HSE06 run on Pt6Ag3AuCu4 in P1 finished: calculated band gap = 0.00 eV
r2SCAN run on La3Ni4In2 in C2/m (remark: doubtful: it includes the strain energy of another functional's geometry) finished: formation energy per atom = -0.40 eV atom⁻¹